Simulation summary

DFT-HSE06 gives MgAgO2 in Cmmm, #65 (remark: doubtful: it includes the strain energy of another functional's geometry) a formation energy of -1.31 eV atom⁻¹.
mBEEF gives PdAu2Zn6 in C2/m (remark: doubtful: it includes the strain energy of another functional's geometry) a formation energy of -0.30 eV atom⁻¹.
optB88-vdW gives PbBiSbO6 in P312 a formation energy of -1.20 eV atom⁻¹.
DFT-r2SCAN gives WNi3Pt3Cu5 in Cm, #8 a formation energy of -0.09 eV atom⁻¹.
DFT-r2SCAN gives Si4C in I4_1/amd, #141 a formation energy of 0.24 eV atom⁻¹.
DFT-PBEsol predicts that Hf2RuZn in P4/mmm, #123 has a formation energy of -0.46 eV atom⁻¹.
DFT-r2SCAN predicts that MgYPd5AsP in P4mm, #99 has a formation energy of -0.84 eV atom⁻¹.
DFT-HSE06 predicts that Li4Sr4Bi3Sb in I4mm, #107 has a formation energy of -0.99 eV atom⁻¹.
SevenNet-0 (machine-learned potential) gives Mg6SnO8 in Fm-3m, #225 a formation energy of -2.46 eV atom⁻¹.
DFT-PBEsol predicts that ZrAu in P4/nmm, #129 has a formation energy of -0.58 eV atom⁻¹.
vdW-DF-C09 gives MgRhPdZn in F-43m (remark: doubtful: it includes the strain energy of another functional's geometry) a formation energy of -0.55 eV atom⁻¹.
DFT-PBEsol gives LuSeO3F in P2_1/m, #11 a formation energy of -2.40 eV atom⁻¹.